a single Al adatom at a close-packed step of Nb(110) was studied in transition-state theory on PBEsol (remark: the same calculation in r2SCAN+rVV10 missed its lab check on barriers), where its terrace hopping rate per path at 25 °C equals 1.2e+08 s⁻¹, its terrace hopping rate per path at 100 °C equals 9.6e+08 s⁻¹, its terrace hopping rate per path at 250 °C equals 9.8e+09 s⁻¹ and its terrace hopping rate per path at 400 °C equals 3.6e+10 s⁻¹.
Within r²SCAN+rVV10, the band of the bend of NH bonded to two Mo and N (the higher in wavenumber of 2 such; one mode per cell) at the reacting site after the step N2H4 → NHNH2* + H* (N2H4 dissociates at a bond to H) on θ_O = 0.5 ML on Mo(110), threefold hollow sites, (2×1) (in-plane cell area of 1.1 nm²) (remark: such values missed their lab check in r2SCAN+rVV10; the product may have lower forms) is found to have a vibrational frequency in the harmonic approximation of 1365 1/cm and a harmonic frequency of the deuterated isotopologue (D replacing H) of 1083 1/cm.
Within ωB97M-V/SMD//B3LYP-D4, the B(OH)2-OSi(OH)3 + OH⁻ reaction in water (B–O cleavage, borosilicate glass cluster model) (6 additional explicit water molecules, 1 M etchant, associative mechanism) (remark: this method missed its lab check) is found to have a gas-phase electronic contribution to the activation free energy at 25 °C of 33.2 kJ mol⁻¹, a continuum solvation term of the activation Gibbs energy ΔG‡ at 25 °C of 8.1 kJ mol⁻¹, a zero-point correction to the Gibbs free energy barrier at 25 °C of -1.3 kJ mol⁻¹, a thermal enthalpy contribution to the Gibbs free energy of activation at 25 °C of -1.2 kJ mol⁻¹ and an entropic contribution (−TΔS‡) to the Gibbs free energy of activation at 25 °C of 2.4 kJ mol⁻¹.
Within rev-vdW-DF2, the reaction Cu(dmap)2* → Cu(CH3N(CH3)CH2C(CH3)O)(dmap)* + H* on Al/Cu-terminated θ-CuAl2(101) (dmap: 1-dimethylamino-2-propoxide) (remark: this method missed its lab check; a bond is so stretched that an adsorbate may be little more than its pieces; the barrier may be far too high, as the path may not begin at the reactant's lowest pose; it probably has a faster way to split) is found to have an Ea from the adsorbed reactant of 1.56 eV.
An O atom (bonded to 1 In, 1 Ga and 1 Zn; 3.19 Å from the defect) at an O vacancy (charge +2; the missing O was bonded to 1 In, 1 Ga and 2 Zn; nearest metals In at 2.2 Å, Zn at 2.3 Å, Ga at 2.5 Å, Zn at 2.6 Å and In at 3.6 Å) in amorphous In-Ga-Zn-O (In:Ga:Zn = 3:2:1) was studied in r2SCAN meta-GGA (remark: not checked against measurements; a learned potential made the glass; includes a lasting rearrangement of the glass; without the cell's charged background, about 0.2 eV higher per unit of positive charge; with the core hole its sign may differ), where its initial-state ΔBE(O 1s) vs. the O mean in the defect-free film equals -0.19 eV and its initial-state ΔBE(O 1s) vs. the same atom without the defect equals 0.01 eV.
Within optB88-vdW//rev-vdW-DF2, bond scission in Ir(CH2CHCH2)(CO)3* to give Ir(CO)3* and CH2CHCH2* on Ir(111) with a pre-existing NH adlayer of density 5.6 nm⁻² (in-plane cell area 1.61 nm²) (remark: the same calculation in rev-vdW-DF2 missed its lab check on clean surfaces' barriers; the layer has a lower arrangement that the search missed; the barrier may be far too high, as the path may not begin at the reactant's lowest pose; the layer rearranges into a higher form than its reference, and a lower one may exist; the search may have missed a lower arrangement of the layer; the barrier may be far too high, as the top wasn't joined to the reactant; no saddle, as the path falls straight to the products) is found to have a highest energy on the proposed pathway, relative to the vapor-phase reactant of -1.73 eV.
Within harmonic transition-state theory on rev-vdW-DF2, the reaction Ti(CH3)2Cp2* → Ti(CH3)2(Cp)* + (Cp)* on Si-terminated C54-TiSi2(111) precovered with 13.2 H per nm² (in-plane cell area 1.82 nm²) (remark: this method missed its lab check on clean surfaces' barriers; the surface itself rearranges; the layer rearranges into a lower form than its reference; the layer has a lower arrangement that the search missed; counts from the reactant's rearranged layer; the top may be too high, as its layer is in a higher form than the reactant's; the search may have missed a lower arrangement of the layer; may include a further rebuilding of the surface; a lower path may have been missed; may be too fast, as any rise to the separated fragments isn't counted) is found to have a log10(kf/s⁻¹) at 200 °C of -6.8, a log10(kf/s⁻¹) at 300 °C of -3.4 and a log10(kf/s⁻¹) at 400 °C of -1.0.
Within DFT (PBEsol), the band of the symmetric N-C stretch of CH3 bonded to N (3 modes per cell) at the reacting site after the step La-O-H* + Hf(NMe2)4 → La-O-Hf(NMe2)3* + HNMe2 (earlier: LaCp3 binds at O-H and loses Cp as CpH, then H2O replaces the grafted group's Cp with OH, releasing CpH (twice)) on α-cristobalite SiO2(101) with 4.9 single silanols per nm² (1.6 nm² cell) (remark: such values missed their lab check in r2SCAN+rVV10; another conformer than in r2SCAN+rVV10; other bonds also changed, which the equation doesn't show; the product may have lower forms) is found to have an intensity-weighted band centre (harmonic) of 955 1/cm.
Within rev-vdW-DF2, the reaction BH2OC(CH3)(CHC(CH3)(O))* → BHOC(CH3)(CHC(CH3)(O))* + H* on Co(0001) (remark: this method missed its lab check; a lower, chelated state may have been missed) is found to have an Ea from the adsorbed reactant of 0.18 eV.
Within HSE06 on r²SCAN geometries, an O atom (bonded to 3 In and 1 Zn; 2.64 Å from the defect) at interstitial H (charge -1; as H on metal; nearest metals Zn at 1.7 Å, In at 2.0 Å, Zn at 2.5 Å, Zn at 3.2 Å and In at 3.3 Å) in a-InZnO (In:Zn = 5:1) (remark: such values missed their lab check; a learned potential made the glass; usually not the lowest form at this charge) is found to have an electric quadrupole coupling constant C_Q of the O-17 nucleus of -1.56 MHz.
Within LC-ωPBE-D3(BJ)/SMD//B3LYP-D4, SiH(GeH3)2-H + CH3CO3H + HF in water, oxidation at the Si-H bond (cluster model of SiGe) (3 extra explicit H2O, preassociated etchant at 1 mol/L, concerted oxidation) (remark: this method missed its lab check) is found to have an effective activation Gibbs energy at 25 °C (maximum rise above the lowest preceding minimum, reactants included) of 158.1 kJ mol⁻¹ and a decadic logarithm of the Eyring–Polanyi rate per bond in s⁻¹ at 25 °C with the pre-formed etchant complex at 1 mol dm⁻³ of -14.9.
Within PBEsol on r²SCAN geometries, substitutional bismuth in Os (No. 194) (remark: not checked against measurements) is found to have a dissolution energy of Bi, referenced to bulk Bi of 4.17 eV.